First-principles data

AuMgSr(001) surface (Pnma, orthorhombic), slab thickness = 8.9 Å | LDA (remark: doubtful: it includes the strain energy of another functional's geometry) | surface energy per unit area 1.03 J m-2
NbW5Mo2 (C2/m), neutral Mo vacancy, 24-atom cell, from the pure elements | PET-OMat-S (machine-learned potential) | E_f 3.59 eV
In₅Sb₃SnTe (P1, triclinic), Mg-for-In substitution (site 5 of 5), 1 in every 15 substituted | PET-OMat-S (machine-learned potential) | ΔE_sub -0.25 eV
AlFe₂Zn(100) surface (I4̄m2, tetragonal), slab thickness = 5.4 Å | r²SCAN (remark: doubtful) | spin polarisation in the vicinity of the Fermi level -35.05 %
Sr2Ir4InGe3 (P-4m2) | optB88-vdW | electronic density of states near the Fermi level (within about 0.4 eV) 0.448 states/eV per atom
AgCo₅Ti₄(110) surface (P4/mmm, tetragonal), slab thickness = 4.2 Å | HSE06 | theoretical E_gap 0.00 eV
ordered Mg₀.₅Hg₀.₅Te(112̄0) surface (P3m1, trigonal), slab thickness = 4.6 Å | HSE06 | theoretical Eg (direct) 2.923 eV
Ge2TeS6 (C2/m) | r2SCAN+rVV10 | mean S–neighbor distance (3 nearest neighbors) 2.498 Å
Al₃GaP₃Sb (R3m, rhombohedral), As-for-P substitution, 16.7% As substitution | HSE06 | theoretical largest energy gap near the Fermi level 1.177 eV | theoretical E_gap (HOMO-LUMO) 1.177 eV
AuIn₃Ti₄ (P4/mmm, tetragonal) | r²SCAN | electronic density of states near the Fermi level (within about 0.4 eV) 0.861 states/eV per atom
Al₂C₃Hf₈N₃ (P3̄m1, trigonal), As-for-N substitution (site 2 of 2), 1 in every 9 substituted | BLYP | electronic density of states near the Fermi level (within about 0.4 eV) 0.281 states/eV per atom
JBW zeolite silica, neutral Si vacancy (site 2 of 2), 36-atom simulation cell | HSE06 | mean radial displacement of the defect's first coordination shell (positive outward) 0.125 Å | maximum host-atom displacement 0.538 Å
Cs2PdH4 (P42/mnm), (100) surface, 15.3 Å film | rSCAN | ionization potential 4.24 eV
CuPd₂Sc(100) surface (I4/mmm, tetragonal), slab thickness = 6.0 Å | r²SCAN | surface energy per unit area 1.70 J m-2
Ba₄Ca₂PbS₂Se₆Sr (P1, triclinic) | SCAN0 (remark: doubtful: it includes the strain energy of another functional's geometry) | enthalpy of mixing ΔH_mix from the P1 end members Ba₂SrCaSe₃S and Ba₂PbCaSe₃S 0.442 meV per atom
CaSr₅Zn₆ (Cmmm, orthorhombic) | PET-MAD-S 1.6 (machine-learned potential) | minimum optical phonon frequency ω_min at the Γ point (imaginary modes negative) 49.05 cm⁻¹
ordered ZnS₀.₁₂₅Te₀.₈₇₅ (R3m, rhombohedral), neutral Zn vacancy (site 8 of 8), 48-atom simulation cell | r²SCAN | mean radial displacement of the defect's first coordination shell (positive outward) -0.167 Å | maximum host-atom displacement 0.170 Å
AlAs₅Ga₇P₃ (Cm, monoclinic), Bi-for-As substitution (site 4 of 5), 1 in every 10 substituted | r²SCAN | ΔE_sub 1.51 eV
N₆Nb₄TaV (R3, rhombohedral), neutral Ta vacancy, vs. pure elements, 48 atoms/cell | BEEF-vdW (remark: doubtful: it includes the strain energy of another functional's geometry) | E_f 2.11 eV
Co₂FeNi₂Pt₅(110) surface (P4/mmm, tetragonal), slab thickness = 7.6 Å | r²SCAN | surface energy per unit area 2.23 J m-2
OsP₄Ru (P2/m, monoclinic), Co-for-Ru substitution, 1 in every 8 substituted | r²SCAN | ΔE_sub 0.90 eV
Ga2Al2N3P (R3m), (11-20) surface, 8.2 Å film | r²SCAN | electron affinity χ 3.71 eV
Au₂Sb(0001) surface (P6₃/mmc, hexagonal), slab thickness = 8.6 Å | r2SCAN+SOC | electron work function 4.70 eV
stannite-type silver zinc tin sulfide | AM05 | theoretical largest energy gap near the Fermi level 0.301 eV | theoretical E_gap (HOMO-LUMO) 0.301 eV
Cu₄Ni₄Pd (I4/mmm, tetragonal) | r2SCAN+rVV10 | net magnetization 0.24 μB/atom
ordered Sn₀.₅Ge₀.₅Se₂, ultrathin sheet | HSE06 | electron affinity χ 5.37 eV
Bi₂SnY₄ (I4̄2d, tetragonal), Pb-for-Sn substitution, 1 in every 4 substituted | AM05 (remark: doubtful: it includes the strain energy of another functional's geometry) | ΔE_sub 0.51 eV
Pd3Bi2S2 (I213), neutral Pd-on-Bi antisite, 28-atom cell | HSE06 | electronic density of states near the Fermi level (within about 0.4 eV) 0.235 states/eV per atom
As₂BaIrNi (I4̄m2, tetragonal), neutral interstitial Ni, vs. pure elements, 25 atoms/cell | HSE06 (remark: doubtful: it includes the strain energy of another functional's geometry) | E_f 0.03 eV
HfIn₂O₇Si(010) surface (Cm, monoclinic), slab thickness = 4.4 Å | mBEEF | electron affinity χ 4.07 eV
ordered Hg₀.₆Zn₀.₄Se (Cm, monoclinic), Bi-for-Hg substitution (site 2 of 3), 1 in every 9 substituted | r²SCAN (remark: doubtful) | ΔE_sub 0.51 eV
S₂Sb₆Te₇(100) surface (C2/m, monoclinic), slab thickness = 8.3 Å | r²SCAN | electron affinity χ 4.08 eV